C [Fd-3m], Ge on C's site next to S on C's site, charge -1, spin 1/2, about Cs symmetry, nucleus: S with 3 C at 1.71 to 1.97 Å and 1 Ge at 1.98 Å, part of the defect, 1.97 Å from the atom with the most spin
functional: PBEsol on HSE06 geometries
remark: the isotropic part lacks core polarization
isotropic ³³S hyperfine coupling a: 92.5 MHz
axial ³³S hyperfine coupling b (A∥ = a + 2b): 22.8 MHz

cubic BN, Vac_N defect, net magnetization 0 μB (q = +3), 1 μB (q = +2)
functional: HSE
remark: such values missed their lab check
emission width at 0 K (electron capture at charge +3): 0.68 eV

Ru [P63/mmc], pair of boron and oxygen interstitials, pair at 4.14 Å in a cell of 96 lattice sites, no bridging host atoms, 6 Ru in the first shell of B, 4 in that of O
functional: RPBE on rescaled r2SCAN geometries
remark: not checked against measurements; may not be converged with the cell's size
binding energy (positive if they attract): 0.051 eV

the reaction 11/7 Mo5Si3(s) + Mo(N(CH3)2)4(g) → 6/7 MoSi2(s) + Si3N4(s) + 8 MoC(s) + 12 H2(g)
functional: rev-vdW-DF2
remark: this method missed its lab check, putting depositions too far uphill
electronic reaction energy: -5.93 eV
reaction free energy with each gas at 1 bar (200 °C): -13.85 eV
reaction free energy with each gas at 1 bar (300 °C): -14.94 eV
reaction free energy with each gas at 1 bar (400 °C): -16.07 eV

diamond cubic Si, Au_Si-Na_i, spin magnetic moments of 0 and 1 μB in charge states 0 and -1, respectively, metastable in charge state 0
functional: r²SCAN
remark: the spin is unsure; this method missed its lab check
transition level above valence band (0/-1): 0.54 eV
transition level below conduction band (0/-1): 0.23 eV

Ta2N [P-31m], S_i diffusion, in its stable configuration S displaces N and occupies its site, in the direction of fastest diffusion, which lies in the (001) plane
functional: RPBE + harmonic transition-state theory on rescaled r2SCAN geometries and vibrations
remark: not checked against measurements; the lowest interstitial has a host atom off its site, which may take a high barrier to reach; in the undisturbed crystal it would dissolve less, bind to vacancies more strongly and perhaps move faster; one saddle of the network is mostly a move of host atoms, with an assumed prefactor; most of the impurity would be trapped at vacancies, so a measured diffusivity would be lower; reaching this path from the most stable site may cost more
log10 of the diffusivity in m²/s (100 °C): -29.3
log10 of the diffusivity in m²/s (400 °C): -19.1
log10 of the diffusivity in m²/s (800 °C): -14.4
activation energy of diffusion (Arrhenius slope at 400 °C): 1.70 eV
log10 of the diffusion prefactor D0 in m²/s (400 °C): -6.4

a-Si:H with 10 at.% H (H12Si108 model), reaction Si-Si + CH3OH → Si-OCH3 + H-Si of one molecule with one Si-Si bond, d(Si–Si) = 2.29 Å for a single typical bond, attacked Si: 2 H, 2 Si, leaving Si: 4 Si at 101/103/132° to the bond
functional: r2SCAN on r2SCAN+rVV10 geometries
remark: barely checked against measurements; a learned potential made the glass; other bonds change too; probably about 0.2 eV too low, to judge by coupled cluster on molecules; the highest of 2 saddles; the attacked bond doesn't fully break; a higher saddle may lie on the way
activation barrier (from the molecule's lowest state beside the bond): 1.74 eV

clean amorphous Al2O3 surface, etch step ClF3(g) → ClF2 (on 1 Al and 1 O) + F (on 1 Al) (ClF3 breaking its Cl-F bond), periodic slab with a lateral area of 1.11 nm²
functional: r2SCAN+rVV10
remark: not checked against measurements; one patch of a glass that a learned potential made
adsorption energy before reaction (negative if bound): -1.17 eV

HfZrO4 [Pc], F_O-Y_Zr, polar orthorhombic phase, Hf and Zr in alternate (001) planes, charge +1, spin 1/2, on the O site with 1 Hf and 2 Zr at a mean 2.11 Å, about C1 symmetry, nucleus: O with 2 Hf at 2.05 to 2.29 Å and 1 Zr at 2.17 Å, 2.39 Å from the atom with the most spin
functional: HSE
remark: a lower, rearranged state exists
principal ¹⁷O hyperfine value (smallest in size): 6.95 MHz
principal ¹⁷O hyperfine value (middle in size): 7.73 MHz
principal ¹⁷O hyperfine value (largest in size): -119 MHz
core-polarization part of the isotropic ¹⁷O hyperfine coupling: 36.2 MHz

Co(0001) clean surface, reaction TiCl4 → TiCl3* + Cl* (dissociative adsorption), 0.84 nm² slab cell
functional: transition-state theory on r2SCAN+rVV10
remark: this method missed its lab check on barriers
log10 of the rate constant of crossing the barrier in s⁻¹ (from the adsorbed state, 100 °C): 10.2
log10 of the rate constant of crossing the barrier in s⁻¹ (from the adsorbed state, 200 °C): 10.8
log10 of the rate constant of crossing the barrier in s⁻¹ (from the adsorbed state, 300 °C): 11.1
log10 of the rate constant of crossing the barrier in s⁻¹ (from the adsorbed state, 400 °C): 11.4

amorphous In-Ga oxide (In:Ga = 1:1), In atom (neighbours O at 2.18, 2.19, 2.22, 2.23 and 2.37 Å; H at 1.76 Å; nearest metal Ga at 3.11 Å; 1.76 Å from the defect) at interstitial H (charge -1; as H on metal; nearest metals In at 1.8 Å, Ga at 2.9 Å, Ga at 3.0 Å, Ga at 3.2 Å and Ga at 3.3 Å)
functional: HSE06 ΔSCF on r2SCAN geometries
remark: not checked against measurements; a learned potential made the glass; usually not the lowest form at this charge; without the cell's charged background, about 0.2 eV higher per unit of positive charge
core-level In 3d binding-energy shift (relative to its element's mean in the defect-free film): -0.74 eV

an O vacancy with added N near the interface of monoclinic HfO2(001) on amorphous SiO2, 0.6 Å into the amorphous SiO2 from interface 1
functional: HSE
remark: one site in one model; the defect moves or rebonds away from this site; includes a wider rearrangement of the stack; its depth differs with its charge; this method missed its lab check
transition level above valence band of monoclinic HfO2 (+2/+1): 1.75 eV

single aluminum adatom on Al(111) under a 1.5% biaxial compressive strain
functional: r2SCAN+rVV10
distance to the nearest Al atom (at the easiest hop's saddle): 2.62 Å
height above the clean surface's outermost atom (at the easiest hop's saddle): 1.99 Å
magnitude of its Hirshfeld spin moment (at the easiest hop's saddle): 0.00 μB

wurtzite GaN, Zn_Ga-Zn_Ga, charge -1, spin 1/2, about Cs symmetry, nucleus: Zn with 4 N at 1.99 to 2.06 Å, part of the defect, 2.06 Å from the atom with the most spin, mean of 2 alike
functional: PBEsol on HSE06 geometries
remark: the isotropic part lacks core polarization
isotropic ⁶⁷Zn hyperfine coupling a: -16.6 MHz
axial ⁶⁷Zn hyperfine coupling b (A∥ = a + 2b): 4.70 MHz

Ga-doped BaZrO3 perovskite with 1 Ga on Zr sites and 1 interstitial hydrogen per 8 f.u., 0 K clamped monodomain response, lowest-energy atomic arrangement found, zero-stress geometry in P1, axes apc ≤ bpc ≤ cpc
functional: LDA
remark: the same calculation in r2SCAN+rVV10 missed its lab check; a very soft mode makes the permittivity uncertain along one axis
mean static permittivity: 43.7
static permittivity along a: 40.5
static permittivity along b: 42.2
static permittivity along c: 48.3

bixbyite In2O3 [Ia-3], Co_In defect, on In bonded to 6 O at 2.18 Å on average, magnetization 4 μB per cell at charge 0 and 3 μB per cell at charge -1
functional: r²SCAN
remark: the spin is unsure; a lower electronic state was found; one charge would lose its carrier to a band; this method missed its lab check
transition level above valence band (0/-1): 1.72 eV
transition level below conduction band (0/-1): -0.05 eV

Pd at the coincidence interface of Cu(111) with Al-terminated wurtzite AlN(0001), substituting on the most compressed Cu site, one solute atom per 0.72 nm², matched at 13:9 surface cells, rotated by 13.9°, AlN strained by -2.2% and -2.2%
functional: r²SCAN
remark: not checked against measurements; an idealized interface, with no sites tried inside the AlN
segregation energy from a substitutional site in bulk Cu (negative if bound): -0.01 eV

1T-HfS2 [P-3m1], Au_i defect
functional: HSE
distance from the Au atom to its nearest neighbour, S (charge +3): 2.41 Å
distance from the Au atom to its nearest neighbour, S (charge +2): 2.51 Å
distance from the Au atom to its nearest neighbour, S (charge +1): 2.61 Å

the aqueous conversion of [Cr(C2H8N2)2(H2O)2]³⁺ (octahedral, quartet, ligand bound by 4 amine N) to [Cr(C2H9N2)2(OH)2(H2O)2]³⁺ (octahedral, quartet, ligand bound by 2 amine N, protonated at amine N ×2), balanced by liquid water; ligand, in any protonation state: ethylenediamine
functional: ωB97M-V/SMD//B3LYP-D4 with no outer waters
remark: not checked against measurements
standard Gibbs energy change at 25 °C: 31.0 kJ/mol

the transition state for diffusion of C into the Al-terminated γ-TiAl(110) surface, indices of the four-atom cell, 1.5 C atoms/nm², between its most stable site up to 2.15 Å deep and that 2.15 to 5 Å deep
functional: rev-vdW-DF2
remark: a whole plane shifted sideways, so it may depend on the slab's size
vibrational frequency of C in the fixed host (lower of two modes across the path): 376 cm⁻¹
vibrational frequency of C in the fixed host (higher of two modes across the path): 806 cm⁻¹

near-interface V_C-H defect at SiO2 on the polar faces of 4H-SiC, interface 1 (SiO2 on the silicon face, (0001), of 4H-SiC), 3.8 Å into the 4H-SiC
functional: HSE
remark: one site in one model; the passivant doesn't stay bonded at the defect
net spin moment (charge state -1): 0.00 μB
length of the H atom's shortest bond, to C (charge state -1): 1.105 Å
intrinsic atomic orbital (IAO) charge of the H atom (charge state -1): 0.17 e

α-cristobalite SiO2(101) with 4.9 single silanols per nm², band of the Si-O stretch of OH bonded to Si (mixed with the bend of OH bonded to Si; motion of the slab's own bonds; 8 modes per cell) at the reacting site before the step O-H* + HfI4 → O-HfI3* + HI, 1.6 nm² cell
functional: r2SCAN+rVV10
remark: such values missed their lab check in r2SCAN+rVV10
harmonic wavenumber of the band's lowest mode: 890 cm-1
harmonic wavenumber of the band's highest mode: 957 cm-1
harmonic wavenumber (as seen by a field normal to the surface): 926 cm-1
harmonic wavenumber (as seen by a field parallel to the surface): 914 cm-1

rutile SnO2 [P42/mnm], Cd_Sn defect, charge -1, spin 1/2, about C2h symmetry, nucleus: Sn with 6 O at 1.98 to 2.08 Å, 3.89 Å from the atom with the most spin, mean of 2 alike
functional: r2SCAN on HSE06 geometries
remark: the isotropic part lacks core polarization
isotropic ¹¹⁹Sn hyperfine coupling a: 32.1 MHz
axial ¹¹⁹Sn hyperfine coupling b (A∥ = a + 2b): -0.43 MHz

amorphous 3:2:1 indium-gallium-zinc oxide, O atom (bonded to 2 In and 1 Ga; 2.78 Å from the defect) at interstitial H (charge +1; as a hydroxyl; nearest metals Zn at 2.4 Å, In at 2.5 Å, Zn at 2.5 Å, Ga at 2.6 Å and Zn at 2.7 Å)
functional: LAK on r2SCAN geometries
remark: such values missed their lab check; a learned potential made the glass
quadrupole coupling C_Q of ¹⁷O: 4.74 MHz

reaction Ni(CH3CH(CH2)CH3)(tmeda)Cl* → Ni(tmeda)Cl* + CH3CH(CH2)CH3* on Al-terminated NiAl(100), tmeda: tetramethylethylenediamine
functional: optB88-vdW//rev-vdW-DF2
remark: this method puts whole depositions too far uphill
reaction energy (each species adsorbed separately): -3.19 eV

inward diffusion of H at the Pt(111) surface, the most weakly bound atom of an adsorbed layer of 10.6 H atoms/nm² (5 per cell), with the others left on the surface, from its most stable site on the surface to that up to 2.15 Å deep, no tunneling
functional: rev-vdW-DF2 + harmonic transition-state theory
remark: not checked against measurements
log10 of the rate constant in s⁻¹ (200 °C): 4.1
log10 of the rate constant in s⁻¹ (300 °C): 5.7
log10 of the rate constant in s⁻¹ (400 °C): 6.8

CuAu-I ordered InGaAs2, Vac_Ga-H_i, alternating In and Ga (001) layers (actual alloy largely disordered), q = -2, point group Cs
functional: RPBE at r2SCAN's lattice
bond length H-As (at the defect, 64-site cell, one k-point): 1.525 Å

MgZnSe2 [P-4m2], Nb_Mg defect, ordered alloy, at the chemical-potential limit that minimizes the defect formation energy, μ_Nb = -0.41 eV and μ_Mg = -1.45 eV referenced to the elements
functional: r2SCAN+rVV10 with HSE06 band edges
remark: not checked against measurements
formation energy with Fermi level at valence band top (charge +2): -0.79 eV
formation energy with Fermi level at valence band top (charge +1): 0.11 eV
formation energy with Fermi level at valence band top (charge 0): 2.66 eV
formation energy with Fermi level at valence band top (charge -1): 5.94 eV
formation energy with Fermi level at valence band top (charge -2): 9.22 eV
formation energy with Fermi level in mid gap: 1.58 eV

In3AlAs4 [P-43m], K on In's site, an ordered alloy, with the pure elements as reservoirs
functional: HSE
remark: not checked against measurements
formation energy with Fermi level in mid gap: 2.93 eV
most stable charge with Fermi level in mid gap: 0.00 e
formation energy with Fermi level at valence band top (charge 0): 2.93 eV
formation energy with Fermi level at valence band top (charge -1): 3.50 eV
formation energy with Fermi level at valence band top (charge -2): 4.24 eV

AlN (P63mc) with O on 1.39% of the N sites (6.7×10²⁰ cm⁻³), periodic array of neutral dopants, at the undoped r2SCAN lattice, no spin-orbit coupling
functional: LAK on r2SCAN geometries
remark: the same calculation in HSE06 missed its lab check
theoretical change in the band gap on doping (between the host-like band edges): -0.169 eV

TS1 for Si-O hydrolysis of Si(OH)3-OSi(OSiH3)3 (SiO2 cluster model) in water, 3 further explicit waters, in pure water, associative path; at this point: Si-O forms
functional: ωB97M-V/SMD//B3LYP-D4
Si-O Wiberg bond order (bond to the leaving group): 0.62
intrinsic atomic orbital charge on the central Si: 1.89 e
intrinsic atomic orbital charge on the leaving O: -1.03 e
Si-O Wiberg bond order (forming bond): 0.21

CH2CCHC on N-precovered Ir(111) (3.9 N/nm²), simulation cell of 1.03 nm² in the surface plane
functional: RPBE//rev-vdW-DF2
remark: the same calculation in rev-vdW-DF2 missed its lab check on clean surfaces
formation energy (against CH4(g) and H2(g)): 5.91 eV
change in adsorption energy from the clean surface (positive if weaker): 0.86 eV